DFT results

Within PBEsol, LuDyO4 in Cm is found to have a formation enthalpy of -2.96 eV per atom.

Zr<sub>2</sub>S<sub>3</sub>Se in Pm was studied in r²SCAN+rVV10, where its formation enthalpy equals -1.80 eV per atom.

Within PBEsol, WV<sub>3</sub>C<sub>4</sub> in Pmm2 is found to have a formation enthalpy of -0.16 eV per atom.

Within PBEsol, AgTeF6 in Fm-3m is found to have a formation enthalpy of -1.75 eV per atom.